First-principles data

Crystal	Symmetry	Theory	Result	experiment
Sr2Sb	I4/mmm	r²SCAN+rVV10	bulk modulus B0 31 GPa	-
Cr2Si5O12	F222	r²SCAN+U	density ρ 2.78 g/cm3; formation energy with respect to competing phases 82 meV per atom	-
Fe10V9O30	P1	r²SCAN+U	heat of formation -2.1 eV per atom	-
Ni3OsO6	R3	r²SCAN+U	magnetic moment 0.0 μB/atom	-
VWSi2	Pmma	r2SCAN	heat of formation -0.4 eV per atom	-
YAg2ScO4	Pnnm	r2SCAN	atomic volume 15 Å³ per atom	-
Li3Mn8Ga5	Pm-3m	r2SCAN	bulk modulus B0 71 GPa	-
AgSbO3	C2/m	r²SCANh	heat of formation -1.1 eV per atom	-
MoAuAsS	R3m	r²SCAN+rVV10	heat of formation -0.3 eV per atom	-
MgVSiO4	Imma	HSE06	atomic volume 10 Å³ per atom	-
Ti2GeWN6	P21/c	r2SCAN	atomic volume 11 Å³ per atom	-
W5Si2	P4/nmm	r2SCAN	heat of formation -0.1 eV per atom	-
InSe	I4/m	r²SCAN+rVV10	calculated smallest direct gap 1.69 eV	InSe (rhombohedral, R3m): smallest direct gap = 1.35 eV
Cu2PtRuO5	P2/m	r2SCAN	heat of formation -0.8 eV per atom	-
CoMn3O4	Amm2	r²SCAN+U	density ρ 4.40 g/cm3; formation energy with respect to competing phases 60 meV per atom	-
ZnFeAuSe3	P1	r²SCAN+rVV10	magnetic moment 0.0 μB/atom	-